Calculated properties

At the r2SCAN-L level, GeSc4Se2Sn [P2/m, no. 10] (remark: doubtful: it includes the strain energy of another functional's geometry) shows an energy of mixing from Sc2GeSe and Sc2SnSe in the R-3m structure of 0.250 meV/atom.